## Fe1 La1 O5 Sn1 (P-1)
r2SCAN+U+rVV10 results
cell volume per atom: 14 Å3/atom